First-principles data

PBEsol ΔSCF on r²SCAN+rVV10 geometries run on clean Ta(110) surface, surface Ta atom (bonded to 10 Ta, and to In of the adsorbate; level with the adsorbate-free surface's top heavy atom; one of 3 alike) beside reacted InMe3 (split into CH3In (on Ta) and 2 × CH3 (on Ta)), θ = 0.81 nm⁻² (remark: its lab check passed, but had no case like this; other products may be lower) finished: Ta 4f7/2 binding energy (referenced to the Fermi level, calibrated to one measured line) = 21.85 eV, Ta 4f7/2 CLS relative to the substrate component = 0.28 eV
r²SCAN ΔSCF on r²SCAN+rVV10 geometries run on GaAs(110) (clean surface), Ta atom (bonded to 5 Cl, and to As of the surface) of intact adsorbed TaCl5, θ = 0.74 nm⁻² (remark: its lab check passed, but had no case like this; its calibration, in a metal, may not carry over; less sure, as electrons probably drifted into a level that the hole pulls down; less sure for a transition metal in a compound) finished: Ta 4f7/2 binding energy (referenced to the vacuum level of the adsorbate-free surface, calibrated to one measured line) = 31.13 eV
HSE06 ΔSCF on r²SCAN+rVV10 geometries run on hydroxylated cubic bixbyite In2O3(111) (3.4 bridging OH/nm²), Ta atom (in C8H24N4Ta; bonded to 4 N, and to O of the surface) of the adsorbed product of the step O-H* + Ta(NMe2)5 → O-Ta(NMe2)4* + HNMe2, θ = 0.56 nm⁻² (remark: its lab check passed, but had no case like this; its calibration, in a metal, may not carry over; the product may have lower forms; less sure for a transition metal in a compound) finished: Ta 4f7/2 binding energy (referenced to the vacuum level of the adsorbate-free surface, calibrated to one measured line) = 29.33 eV
PBEsol ΔSCF on r²SCAN+rVV10 geometries run on bare θ-TaN(0001), ending in Ta, surface Ta atom (bonded to H and 3 N; level with the adsorbate-free surface's top heavy atom; one of 3 alike) beside reacted iPrOH (split into C3H7O (on Ta) and H (on Ta)), coverage 1.12 per nm² (remark: its lab check passed, but had no case like this; the surface is metastable, as it has a lower form; its calibration, in a metal, may not carry over; other products may be lower) finished: Ta 4f7/2 binding energy (referenced to the Fermi level, calibrated to one measured line) = 22.65 eV
RPBE ΔSCF on r²SCAN+rVV10 geometries run on TiN(111), with a full layer of O in the places of the next N, and H on one O in three, Ta atom (bonded to H and 5 Cl) of intact adsorbed TaCl5, coverage 1.08 per nm² (remark: its lab check passed, but had no case like this; an idealized termination; its calibration, in a metal, may not carry over; a bond of the surface opens; less sure for a transition metal in a compound) finished: Ta 4f7/2 binding energy (referenced to the Fermi level, calibrated to one measured line) = 25.01 eV